Computed values

Formula, Symmetry, Method, Result
TiRb2Sb2Se6, C2/m, HSE06, calculated direct band gap 1.07 eV; calculated Eg (with SOC) 1.00 eV; calculated minimum vertical band gap in the presence of SOC 1.04 eV
HfMn2Te4, C2/m, HSE06, calculated direct band gap 0.36 eV
SbI5F6, P-1, r2SCAN+rVV10, calculated direct band gap 1.19 eV; calculated Eg (with SOC) 1.14 eV
minyulite (KAl2(PO4)2(OH)·4H2O), -, HSE06, calculated direct band gap 6.92 eV; calculated Eg (with SOC) 6.92 eV
K2ZnBr4, P21/m, HSE06, calculated direct band gap 4.95 eV; calculated Eg (with SOC) 4.86 eV
AuYSrTe3, Pnma, HSE06, calculated direct band gap 1.27 eV; calculated Eg (with SOC) 1.12 eV; calculated minimum vertical band gap in the presence of SOC 1.13 eV
Ca2MgWO6, P21/c, GW (G0W0@r2SCAN), calculated direct band gap 5.61 eV; quasiparticle renormalization factor Z at the VBM 0.76; renormalisation factor Z at the conduction-band minimum 0.80; calculated Eg (with SOC) 5.41 eV; calculated minimum vertical band gap in the presence of SOC 5.51 eV
AgRb2Cl7, C2/m, HSE06, calculated direct band gap 1.74 eV; calculated Eg (with SOC) 1.58 eV